Computed values

HfZrO4 (Pc), N on O's site next to Sr on Hf's site, polar orthorhombic phase, Hf and Zr in alternate (001) planes, charge +2, spin 1/2, on the O site with 2 Hf and 1 Zr at a mean 2.11 Å, about C1 symmetry, nucleus: O with 1 N at 1.32 Å, 1 Hf at 2.17 Å, 1 Zr at 2.44 Å and 1 Sr at 2.49 Å, 1.32 Å from the atom with the most spin | PBEsol on HSE06 geometries | isotropic ¹⁷O hyperfine coupling a -7.13 MHz | axial ¹⁷O hyperfine coupling b (A∥ = a + 2b) -30.7 MHz | quadrupole coupling eQVzz/h of ¹⁷O -11.1 MHz | net spin on the atom (in its Voronoi cell) 0.180 electrons
monoclinic ZrO2, oxygen vacancy defect neighboring substitutional lanthanum on the zirconium site (Vac_O–La_Zr), charge -2, spin 1/2, on the O site with 3 Zr at a mean 2.09 Å, about C1 symmetry, nucleus: O with 4 Zr at 2.11 to 2.46 Å, 2.46 Å from the atom with the most spin | hybrid DFT (HSE06) | isotropic ¹⁷O hyperfine coupling a -6.12 MHz | axial ¹⁷O hyperfine coupling b (A∥ = a + 2b) -0.97 MHz | quadrupole coupling eQVzz/h of ¹⁷O -0.80 MHz | field-gradient asymmetry η 0.33 | net spin on the atom (in its Voronoi cell) 0.011 electrons | net s spin on the atom (in its PAW sphere) 0.001 electrons
o-HfO2 (Pca21, no. 29), substitutional lutetium on the hafnium site (Lu_Hf), charge 0, spin 1/2, about C1 symmetry, nucleus: O with 2 Hf at 2.03 to 2.14 Å and 1 Lu at 2.43 Å, 2.34 Å from the atom with the most spin | hybrid DFT (HSE06) (remark: a lower, rearranged state exists; the defect's images may have set the spin's place; the electron may be partly the host's own) | isotropic ¹⁷O hyperfine coupling a -43.6 MHz | axial ¹⁷O hyperfine coupling b (A∥ = a + 2b) -67.6 MHz | quadrupole coupling eQVzz/h of ¹⁷O -7.18 MHz | field-gradient asymmetry η 0.41 | net spin on the atom (in its Voronoi cell) 0.422 electrons | net s spin on the atom (in its PAW sphere) 0.008 electrons
quartz (SiO2) (P3221, no. 154), interstitial oxygen neighboring substitutional sulfur on the oxygen site (O_i–S_O), charge -1, spin 1/2, about C1 symmetry, nucleus: O with 2 Si at 1.61 to 1.62 Å, 2.8 Å from the atom with the most spin | PBEsol on HSE06 geometries (remark: this charge is never the stable one) | isotropic ¹⁷O hyperfine coupling a -5.70 MHz | axial ¹⁷O hyperfine coupling b (A∥ = a + 2b) -2.79 MHz | quadrupole coupling eQVzz/h of ¹⁷O -5.71 MHz | net spin on the atom (in its Voronoi cell) 0.021 electrons